Calculated properties

AlNb2Mo3 (P2/m) / HSEsol / calculated bandgap: 0.0 eV